SnRhCsO4 [Pmmn]; r²SCAN+rVV10; crystallographic density D_x 5.94 g/cm^3; E_coh per atom 4.68 eV atom⁻¹
WFeB [Pnma], no spin; r²SCAN; crystallographic density D_x 13.63 g/cm^3; E_coh per atom 6.47 eV atom⁻¹; total DOS at the Fermi energy 0.93 per eV per atom
TaRb3Te4 [Cmc21]; GGA-PBE; crystallographic density D_x 4.33 g/cm^3; decomposition energy (negative if stable) -65 meV/atom; E_coh per atom 3.31 eV atom⁻¹
HfNiO3 [R-3]; r²SCAN+U; crystallographic density D_x 8.37 g/cm^3; decomposition energy (negative if stable) 112 meV/atom
Mn2Ni4InSn [P4mm]; r²SCAN; crystallographic density D_x 8.68 g/cm^3; decomposition energy (negative if stable) 113 meV/atom; E_coh per atom 3.98 eV atom⁻¹; total DOS at the Fermi energy 0.49 per eV per atom
rock-salt SnTe [Fm-3m]; r²SCAN; crystallographic density D_x 6.33 g/cm^3; decomposition energy (negative if stable) -47 meV/atom; E_coh per atom 3.03 eV atom⁻¹; vs observed: density 6.383 g/cm³ (rock salt, 300 K), cohesive energy 2.94 eV per atom (heats of formation)
Li13Si3 [Pm-3m]; GGA-PBE; crystallographic density D_x 1.17 g/cm^3; decomposition energy (negative if stable) 32 meV/atom; E_coh per atom 2.34 eV atom⁻¹; total DOS at the Fermi energy 0.28 per eV per atom
In2NiTi [Cmcm]; r²SCAN; crystallographic density D_x 7.79 g/cm^3; decomposition energy (negative if stable) 163 meV/atom; E_coh per atom 3.68 eV atom⁻¹; total DOS at the Fermi energy 0.36 per eV per atom
MnSO4 [Pnma]; r²SCAN+U; crystallographic density D_x 3.30 g/cm^3; vs observed: MnSO4 (α, Cmcm): density 3.46 g/cm³ (X-ray density, from lattice constants)
NiSn(BO3)2 [R-3]; r²SCAN; crystallographic density D_x 5.19 g/cm^3; decomposition energy (negative if stable) -30 meV/atom; E_coh per atom 5.84 eV atom⁻¹
BeB2O4 [P21]; GGA-PBE; crystallographic density D_x 3.09 g/cm^3; E_coh per atom 6.54 eV atom⁻¹
Cs2Au2Hg [I4/mmm]; GGA-PBE; crystallographic density D_x 5.50 g/cm^3; decomposition energy (negative if stable) 64 meV/atom; E_coh per atom 1.77 eV atom⁻¹